phonons alone in r²SCAN, at 300 K run on Al6 Cu2 Ni1 (space group I4/mmm, No. 139) finished: mean free path of electrons at 300 K in r2SCAN = 18.7 nm